1. Li2ZnCl4 (I41/amd), Se substituting for Cl, 1 in 16: mBJ (remark: doubtful) net spin moment of the cell 1 μB, largest spin moment on one atom 0.618 μB